WZrSeTe3 (P3m1), neutral W vacancy, 24-atom cell
functional: r2SCAN+rVV10
density of states within about 0.4 eV of the Fermi energy: 0.560 states/eV per atom

monoclinic ordered Hf0.5Zr0.5SeTe (P2/m), sheet, number of layers: 1
functional: rVV10
cleaving energy: 0.4 J m-2